## hexagonal W2Fe3Si in P63/mmc, No. 194, up-up-down spin configuration
PBEsol+SOC results
maximum spin magnetic moment on a single atom: 0.866 μB
maximum on-site orbital magnetic moment (absolute value): 0.067 μB
energy relative to the FM-initialized state: 76.25 meV per Fe atom